Simulation summary

Nb₂Ni₃Ga (space group P6₃/mmc) by DFT-r2SCAN (remark: metallic, and in good metals electrons carry most of the heat) => B/G 2.14, longitudinal sound velocity 6.04 km s⁻¹, transverse acoustic velocity 3.24 km s⁻¹, mean acoustic wave velocity 3.62 km s⁻¹, Debye characteristic temperature 454 K, minimum lattice thermal conductivity 1.2 W/(m·K)